First-principles data

compound; case; theory; remark; barrier height [eV]
otherwise H-covered Ge(110); "reaction Si2H5* + H* → SiH2* + SiH4(g) (elimination from an adsorbed fragment; the group's SiH3 leaves with the other site's H) at two bonded surface atoms (Ge-Si2H5 and Ge-H), 1.36 nm² cell"; r²SCAN+rVV10; not checked against measurements; 2.19